r²SCAN gives a (Ga2Al)≡N• dangling bond near the Si3N4/polar Al0.25Ga0.75N interfaces (1.0 Å into the Al0.25Ga0.75N from interface 2, the N face, (000-1), of Al0.25Ga0.75N against Si3N4, total charge 0, reaction: N• + H2 → N-H + H) (remark: one path at one site in one model; the bonds that change differ from those named; the released atom ends up bonded, not free; an end point may not be fully relaxed; the path dips below its end; not checked against measurements) a final-state energy relative to the isolated neutral dangling bond and gas-phase H2 of 0.23 eV.